{"compound": "Lu2MgGe2", "space_group": "P4/mbm", "system": "r2SCAN structure", "method": "DFT-r2SCAN", "v_F (Fermi-surface average) [×10⁵ m/s]": 5.70}
{"compound": "YVB4", "space_group": "Pbam, orthorhombic", "system": "r2SCAN cell and atomic positions, with b > a > c", "method": "LAK", "v_F (Fermi-surface average) [×10⁵ m/s]": 3.07}
{"compound": "Ba3Ge5", "space_group": "Cmcm, orthorhombic", "system": "r2SCAN-relaxed structure, b < a < c", "method": "DFT-HSE06", "v_F (Fermi-surface average) [×10⁵ m/s]": 4.09}
{"compound": "Li2BaMg2Ge2", "space_group": "R-3m, rhombohedral", "system": "r2SCAN-optimized geometry", "method": "DFT-PBEsol", "v_F (Fermi-surface average) [×10⁵ m/s]": 4.07}
{"compound": "4H-elemental silver", "space_group": "P63/mmc, hexagonal", "system": "r2SCAN-optimized geometry", "method": "DFT-HSE06", "v_F (Fermi-surface average) [×10⁵ m/s]": 16.3}
{"compound": "ScRh6P4", "space_group": "P-6, hexagonal", "system": "r2SCAN-optimized geometry", "method": "DFT-PBEsol", "v_F (Fermi-surface average) [×10⁵ m/s]": 2.50}
{"compound": "C14 WBe2", "space_group": "P63/mmc", "system": "r2SCAN structure", "method": "DFT-r2SCAN", "v_F (Fermi-surface average) [×10⁵ m/s]": 4.32}
{"compound": "LiIrSn4", "space_group": "I4/mcm, tetragonal", "system": "r2SCAN-optimized geometry", "method": "DFT-HSE06", "v_F (Fermi-surface average) [×10⁵ m/s]": 6.96}
{"compound": "LuNi2B2C (lutetium nickel borocarbide)", "space_group": "I4/mmm, tetragonal", "system": "r2SCAN-optimized geometry", "method": "r2SCAN with spin–orbit coupling", "v_F (Fermi-surface average) [×10⁵ m/s]": 4.44}
{"compound": "BaCuSn2", "space_group": "Cmcm", "system": "r2SCAN structure, axes c < a < b", "method": "LAK", "v_F (Fermi-surface average) [×10⁵ m/s]": 7.03}
{"compound": "BaCu4As2", "space_group": "R-3m", "system": "r2SCAN structure", "method": "DFT-PBEsol", "v_F (Fermi-surface average) [×10⁵ m/s]": 5.31}
{"compound": "RhSi", "space_group": "P21/c", "system": "r2SCAN structure, axes a < b < c", "method": "r2SCAN with spin–orbit coupling", "v_F (Fermi-surface average) [×10⁵ m/s]": 3.86}
{"compound": "YZn3", "space_group": "Pnma, orthorhombic", "system": "r2SCAN-relaxed structure, b < a < c", "method": "DFT-HSE06", "v_F (Fermi-surface average) [×10⁵ m/s]": 5.81}
{"compound": "alpha-tungsten monoboride", "system": "r2SCAN-optimized geometry", "method": "DFT-PBEsol", "v_F (Fermi-surface average) [×10⁵ m/s]": 7.03}
{"compound": "δ-Ni3Sb", "system": "at the r2SCAN equilibrium geometry, lattice constants ordered a < c < b", "method": "DFT-r2SCAN", "v_F (Fermi-surface average) [×10⁵ m/s]": 4.48}
{"compound": "MoNiP2", "space_group": "P63/mmc, hexagonal", "system": "r2SCAN-optimized geometry", "method": "LAK", "v_F (Fermi-surface average) [×10⁵ m/s]": 4.76}
{"compound": "CdMo6Se8", "space_group": "R-3, rhombohedral", "system": "r2SCAN-optimized geometry", "method": "LAK", "v_F (Fermi-surface average) [×10⁵ m/s]": 1.55}
{"compound": "η-phase (Nb3Ni2Si)", "system": "r2SCAN-optimized geometry", "method": "DFT-PBEsol", "v_F (Fermi-surface average) [×10⁵ m/s]": 1.49}
{"compound": "Ni2P", "space_group": "P-62m", "system": "r2SCAN structure", "method": "LAK", "v_F (Fermi-surface average) [×10⁵ m/s]": 3.56}
{"compound": "Heusler Pd2ZrAl", "system": "r2SCAN-optimized geometry", "method": "r2SCAN with spin–orbit coupling", "remark": "the lattice has imaginary phonons at 295 K in one or more functionals", "v_F (Fermi-surface average) [×10⁵ m/s]": 4.83}
{"compound": "Rb2Au3Tl", "space_group": "Pmma, orthorhombic", "system": "r2SCAN-relaxed structure, a < b < c", "method": "DFT-PBEsol", "v_F (Fermi-surface average) [×10⁵ m/s]": 6.51}
{"compound": "HfMo2", "space_group": "P63/mmc, hexagonal", "system": "r2SCAN-optimized geometry", "method": "DFT-HSE06", "v_F (Fermi-surface average) [×10⁵ m/s]": 5.94}
{"compound": "K2SrIn7", "space_group": "Cmcm", "system": "r2SCAN structure, axes a < b < c", "method": "DFT-r2SCAN", "v_F (Fermi-surface average) [×10⁵ m/s]": 5.77}
{"compound": "epsilon-Ti2N", "space_group": "P42/mnm", "system": "r2SCAN structure", "method": "DFT-HSE06", "v_F (Fermi-surface average) [×10⁵ m/s]": 5.13}
{"compound": "NbRhP", "space_group": "Pnma, orthorhombic", "system": "r2SCAN-relaxed structure, b < a < c", "method": "LAK", "v_F (Fermi-surface average) [×10⁵ m/s]": 3.14}
{"compound": "HfRhSn", "space_group": "P-62c, hexagonal", "system": "r2SCAN-optimized geometry", "method": "DFT-HSE06", "v_F (Fermi-surface average) [×10⁵ m/s]": 3.19}
{"compound": "YMgGa", "space_group": "P-62m, hexagonal", "system": "r2SCAN-optimized geometry", "method": "LAK", "v_F (Fermi-surface average) [×10⁵ m/s]": 4.56}
{"compound": "B2 rhodium aluminide", "space_group": "Pm-3m, cubic", "system": "r2SCAN-optimized geometry", "method": "DFT-r2SCAN", "v_F (Fermi-surface average) [×10⁵ m/s]": 8.76}
{"compound": "rocksalt indium monotelluride", "system": "r2SCAN-optimized geometry", "method": "DFT-r2SCAN", "remark": "without dispersion, so weakly bound layers or chains may lie too far apart", "v_F (Fermi-surface average) [×10⁵ m/s]": 10.8}
{"compound": "Li2ZnGe", "space_group": "P63/mmc, hexagonal", "system": "r2SCAN-optimized geometry", "method": "r2SCAN with spin–orbit coupling", "v_F (Fermi-surface average) [×10⁵ m/s]": 7.29}
{"compound": "Bi2Te3-type diindium tritelluride", "system": "r2SCAN-optimized geometry", "method": "DFT-HSE06", "remark": "without dispersion, so weakly bound layers or chains may lie too far apart", "v_F (Fermi-surface average) [×10⁵ m/s]": 5.23}
{"compound": "LuNi", "space_group": "Pnma, orthorhombic", "system": "r²SCAN geometry, b < c < a setting", "method": "DFT-PBEsol", "v_F (Fermi-surface average) [×10⁵ m/s]": 4.44}